Computed values

[r²SCAN] LiScSe2 (R-3m): in-plane (ab) electron effective mass = 0.54 m_e, electron effective mass along the c axis = 0.85 m_e
[r²SCAN] Co3GeY2 (R-3m): volume per atom = 16.6 Å3/atom